formula	symmetry	system	functional	remark	result
aqueous conversion of [Co(C2H4O7P2)(H2O)3]⁻ (octahedral, quintet, ligand bound by 1 alcohol O and 2 phosphoryl O, protonated at phosphoryl O) to [Co(C2H4O7P2)(H2O)4]⁻ (octahedral, singlet, ligand bound by 1 alcohol O and 1 phosphoryl O, protonated at phosphoryl O)	-	balanced by liquid water; ligand, in any protonation state: 1-hydroxyethane-1,1-diphosphonate	LC-ωPBE-D3(BJ)/SMD//B3LYP-D4 with no outer waters	not checked against measurements; a ligand is largely a radical, so the oxidation state is only formal	standard Gibbs energy change at 25 °C 30.4 kJ/mol
Ga-doped 4H-SiC (P6₃mc, 0.781% of Si sites substituted, 3.8×10²⁰ cm⁻³)	-	neutral impurity under periodic boundary conditions, hexagonal-layer site surrounded by 4 C, site-symmetry group 3m, cell held at the undoped r2SCAN lattice, without spin-orbit coupling	TASK on r2SCAN geometries	the same calculation in HSE06 missed its lab check; another form is close in energy, and other methods may prefer it	calculated change in the band gap (undoped host with as many holes in jellium) 0.010 eV; optical effective mass (undoped host with as many holes in jellium) 1.14 m_e; unscreened plasma energy (undoped host with as many holes in jellium) 0.677 eV
Al (aluminum)	Fm-3m	(111) cleavage through a layer of substitutional P on Al sites, P at the cleaved surface after relaxation, P areal density 3.63 nm⁻², i.e. 1 per 4 in-plane primitive cells, uncharged cell, interlayer spacing 2.30 Å at the cut	DFT (r2SCAN)	-	work function (of the face with P) 4.4 eV
electron ionization of gaseous GaH(OH2) with neutral loss of GaH to leave H2O⁺ and 2 free electrons	-	-	r2SCAN-D4//ωB97X-D3(BJ)	not checked against measurements	thermochemical threshold energy at 0 K 12.67 eV
ordered Hf0.5Zr0.5O2	Pc	F_O center, polar orthorhombic phase, Hf and Zr in alternate (001) planes, charge 0, spin 1/2, on the O site with 1 Hf and 2 Zr at a mean 2.11 Å, about C1 symmetry, nucleus: Zr with 6 O at 2.11 to 2.39 Å and 1 F at 2.20 Å, with the most spin	PBEsol on HSE06 geometries	hardly checked against measurements for such a metal; the orbital term is left out, and may be large; the isotropic part lacks core polarization	axial ⁹¹Zr hyperfine coupling b (A∥ = a + 2b) -11.3 MHz
amorphous In-Ga-Zn oxide (In:Ga:Zn = 2:1:1)	-	In atom (neighbours O at 2.08, 2.15, 2.20, 2.24 and 2.26 Å; H at 1.84 Å; nearest metal Zn at 2.94 Å; 1.84 Å from the defect) at interstitial H (charge -1; as H on metal; nearest metals In at 1.8 Å, Zn at 1.9 Å, Zn at 1.9 Å, Zn at 2.3 Å and Ga at 3.2 Å)	HSE06 ΔSCF on r2SCAN geometries	not checked against measurements; a learned potential made the glass; usually not the lowest form at this charge; without the cell's charged background, about 0.2 eV higher per unit of positive charge	core-level In 3d binding-energy shift (relative to its element's mean in the defect-free film) -0.41 eV
an isolated pair of neutral Ga and W atoms	-	lowest electronic state found, relative to the separate atoms	scalar-relativistic ωB97M-V	not checked against measurements	interaction energy (0.8 Å apart) 453.8 eV; interaction energy (0.9 Å apart) 274.3 eV
hydrogen-passivated silicon (110) surface	-	reaction Si3H8(g) + H* → Si2H5* + SiH4(g) (exchange with a surface group; the molecule's Si atom gives one of its own H atoms to the leaving group, and takes the surface's) at a surface Si atom, 1.25 nm² surface cell	ωB97M-V//r2SCAN+rVV10 with a CCSD(T) cluster correction	not checked against measurements	adsorption energy before reaction (negative if bound) -0.41 eV; reaction energy (from the separated reactants to the separated products) -0.31 eV; reaction energy (from the separated reactants to the adsorbed products, before desorption) -0.50 eV; desorption energy of the gaseous product 0.19 eV
gaseous triisopropoxooxovanadium (VO(OiPr)3)	-	C atom (bonded to H, O and 2 C; one of 3 alike), in the isolated-molecule limit	r2SCAN ΔSCF on r2SCAN+rVV10 geometries	its lab check passed, but lacked some of these elements	core-level C 1s binding energy (from the vacuum level, calibrated to one measured line) 291.95 eV; core-level C 1s binding-energy shift (relative to C bonded to 4 H in gaseous CH4) 1.11 eV; initial-state part of the C 1s shift (relative to C bonded to 4 H in gaseous CH4) 2.23 eV; final-state (screening) part of the C 1s shift (relative to C bonded to 4 H in gaseous CH4) -1.12 eV
Br_Mo defect 1.5 Å beneath the Si-terminated (110) surface of Mo3Si	-	Br displaced from the lattice site after relaxation	rev-vdW-DF2	metastable, as the impurity lies lower away from the site	height of Br above the clean surface's top atoms 0.20 Å; displacement of Br from the lattice site 1.73 Å; distance from Br to the nearest Si 2.55 Å; distance from Br to the nearest Mo 2.85 Å; Bader charge of Br -0.53 e; largest displacement of a host atom 0.37 Å
pristine monoclinic ZrO2(-111)	-	C atom (in C2H3O2; bonded to 3 H and C) of reacted acetic acid (split into C2H3O2 (on Zr) and H (on O)), surface coverage 0.75 nm⁻²	HSE06 ΔSCF on r2SCAN+rVV10 geometries	its lab check passed, but had no case like this; other products may be lower	core-level C 1s binding energy (from the vacuum level of the adsorbate-free surface, calibrated to one measured line) 290.77 eV
TaSi2	P6222	randomly placed Si vacancies, 3.2 per 100 lattice sites, or 5% of the Si sites	DFT (PBEsol)	-	density of states at the Fermi level 0.30 states/(eV atom)
reaction W((CH3)3CN)2* → W((CH3)3CN)* + (CH3)3CN* on Si-terminated tetragonal WSi2(112)	-	-	harmonic transition-state theory on r2SCAN+rVV10//rev-vdW-DF2	the same calculation in rev-vdW-DF2 missed its lab check on barriers; a much lower path may exist	log10 of the forward rate constant in s⁻¹ (200 °C) -6.5; log10 of the forward rate constant in s⁻¹ (300 °C) -3.0; log10 of the forward rate constant in s⁻¹ (400 °C) -0.6; log10 of the backward rate constant in s⁻¹ (300 °C, per site at unit coverages) -3.0
α-AlF3(01-12) with one added AlF3 unit	-	ligand transfer F* + BCl3 → Cl* + BFCl2, which hands Cl to the added Al atom (originally bonded to 5 F; already with 2 Cl in place of as many F), 1.92 nm² cell	HSE06-D3(BJ)//r2SCAN+rVV10	r2SCAN+rVV10 missed its lab check on barriers; a higher saddle may lie on the way; the barrier may be largely the molecule's release from another site	activation barrier (from the adsorbed state) 1.46 eV; transition-state energy (relative to the separated reactants) 0.43 eV; overall barrier (largest rise from any state to a later one, desorption included) 1.46 eV
pair of neutral Br and Ru atoms in vacuum	-	energetically lowest electronic state obtained	scalar-relativistic r2SCAN	-	highest occupied orbital energy (0.7 Å apart) -4.95 eV; highest occupied orbital energy (0.8 Å apart) -5.40 eV; highest occupied orbital energy (0.9 Å apart) -5.19 eV; highest occupied orbital energy (1 Å apart) -4.58 eV; highest occupied orbital energy (1.1 Å apart) -5.02 eV; highest occupied orbital energy (1.2 Å apart) -4.76 eV
thermal ALD CoSi (substrate: CoSi(100), termination: Co/Si, pulse order: Co(iPr-dad)2, SiCl4, H2)	-	doses: 10 Pa for 2 s then 100 Pa for 10 s then 100 Pa for 10 s, with 5 s purges, iPr-dad: 1,4-diisopropyl-1,4-diazabutadiene	a mean-field microkinetic model on r2SCAN+rVV10//rev-vdW-DF2 (worse than guessing on published processes)	this model missed its lab check; growth from the precursor alone may be false; the model has no sink for the precursor's carbon, so any that stays limits growth; the slab's lower magnetic state isn't used; no growth of CoSi, with solid Si3N4 favoured; that may be false, as this functional puts deposition too far uphill	net Co growth per cycle (100 °C) 0.00 atoms/nm²; net Si growth per cycle (100 °C) 0.00 atoms/nm²